Relaxed structures from a DFT study of the reaction Ni(CH2CHCH2)2* → Ni(CH2CHCH2)(CH2CHCH)* + H* on Ni-terminated δ-Ni2Si(100) (axes b < a < c) precovered with 2.9 CH2CHCH2 per nm²

They can include metastable forms and reference structures, such as a clean host or a free molecule. Learned potentials proposed many of the starting structures, and made any amorphous part.

A slab (C9H15Ni48Si24), relaxed in rev-vdW-DF2 with the first 32 atoms held:
96
Lattice="10.2355 0 0 -0.551 10.2207 0 0 0 25" pbc="T T F"
Ni 0.311 1.679 6
Ni 7.85 4.234 6
Ni 5.154 6.789 6
Ni 2.457 9.344 6
Ni 4.737 0.949 6.646
Ni 2.041 3.504 6.646
Ni 9.58 6.059 6.646
Ni 6.883 8.614 6.646
Si 9.008 0.055 6.872
Si 6.311 2.61 6.872
Si 3.615 5.165 6.872
Si 0.918 7.72 6.872
Si 2.542 1.332 7.232
Si -0.155 3.887 7.232
Si 7.384 6.443 7.232
Si 4.687 8.998 7.232
Ni 8.507 2.226 7.459
Ni 5.81 4.782 7.459
Ni 3.114 7.337 7.459
Ni 0.417 9.892 7.459
Ni 6.777 0.401 8.104
Ni 4.081 2.956 8.104
Ni 1.384 5.511 8.104
Ni 8.923 8.067 8.104
Ni 0.762 2.154 8.508
Ni 8.3 4.709 8.508
Ni 5.604 7.264 8.508
Ni 2.907 9.819 8.508
Ni 9.268 0.329 9.154
Ni 6.571 2.884 9.154
Ni 3.874 5.439 9.154
Ni 1.178 7.994 9.154
Si 4.997 1.215 9.339
Si 2.306 3.767 9.297
Si 9.818 6.34 9.349
Si 7.141 8.88 9.374
Si 3.346 7.589 9.742
Si 8.739 2.482 9.776
Si 6.057 5.044 9.788
Si 0.669 10.149 9.756
Ni 2.788 1.578 9.919
Ni 0.095 4.152 9.893
Ni 4.922 9.242 9.935
Ni 7.617 6.698 10.01
Ni 7.177 0.856 10.511
Ni 4.563 3.387 10.522
Ni 1.813 5.977 10.604
Ni 9.369 8.578 10.607
Ni 0.344 1.684 11.037
Ni 7.934 4.324 11.017
Ni 5.093 6.834 11.055
Ni 2.443 9.28 11.079
Ni 1.999 3.477 11.511
Ni 4.685 0.874 11.571
Ni 9.597 6.082 11.608
Ni 6.855 8.521 11.624
Si 8.92 0.023 12.032
Si 3.587 5.096 11.967
Si 0.894 7.709 12.03
Si 2.524 1.319 12.236
Ni 8.466 2.228 12.192
Si 6.221 2.493 12.206
Si -0.183 3.888 12.209
Ni 5.803 4.729 12.23
Si 4.649 8.933 12.262
Si 7.465 6.441 12.454
Ni 0.396 9.925 12.477
Ni 3.054 7.25 12.568
Ni 6.737 0.338 12.849
Ni 4.02 2.922 12.833
Ni 1.396 5.396 13.013
Ni 8.981 8.134 13.013
H 6.06 4.713 13.984
C 6.774 5.612 14.097
H 5.544 7.389 14.53
C 0.347 10.058 14.491
H 7.652 5.122 14.554
C 2.53 6.797 14.586
H 0.893 0.908 14.724
C 9.329 9.381 14.759
H 1.258 9.555 14.838
H 8.447 10.027 14.845
H 3.087 4.729 14.948
C 0.934 4.861 14.937
C 2.231 5.41 14.856
H 3.55 7.1 14.852
H 1.772 7.525 14.882
C 6.087 6.568 15.015
C 9.157 8.013 15.034
H 0.834 3.8 15.174
H 0.069 5.479 15.179
H -0.2 7.41 15.271
H 8.222 7.685 15.486
C 6.105 6.496 16.351
H 6.648 5.706 16.876
H 5.586 7.234 16.965
